Task: estimate the optB86b-vdW result for a SnSSe/PtSe₂ van der Waals bilayer sliding from AbC AbC to AbC BcA stacking, upper SnSSe layer with Se facing PtSe₂, S facing vacuum and Sn in between (atomic planes listed from the bottom, A/B/C for anions, layers strained to share one in-plane unit cell) (remark: not checked against measurements; sensitive to the choice of valence shells).
Answer: interlayer binding energy (in AbC BcA stacking) 23.01 meV/Å², sliding barrier (out of AbC BcA stacking) 25.59 meV per unit cell, sliding barrier per area (out of AbC BcA stacking) 2.124 meV/Å², sliding barrier (out of AbC AbC stacking) 21.92 meV per unit cell and peak interlayer shear stress (out of AbC BcA stacking) 478 MPa

Q: What does rev-vdW-DF2 give for an AbA-CaC-AbA-stacked MoSe₂/WSe₂/WSe₂ heterotrilayer (bottom layer first) (atomic planes listed from the bottom, A/B/C for anions, layers strained to share one in-plane unit cell) (remark: not checked against measurements; sensitive to the choice of valence shells)?
A: The interlayer binding energy (per interface) is 22.43 meV/Å².

Q: What does rev-vdW-DF2 give for 5L MoS₂ with AbA/BaB/CbC/BcB/CbC stacking (site letters run upward through the stack, cations lowercase and anions uppercase) (remark: not checked against measurements; this method probably binds layers somewhat too strongly)?
A: The interlayer binding energy (per interface) is 22.74 meV/Å².

Q: What does optB86b-vdW give for a bilayer of boron phosphide on MoSSe (Se-Mo-S from the bottom) sliding from AbA Bc to AbA Ca stacking (sites lettered from the bottom, anions in capitals, strained to a common lattice) (remark: not checked against measurements; sensitive to the choice of valence shells)?
A: The interlayer binding energy (in AbA Bc stacking) is 25.22 meV/Å².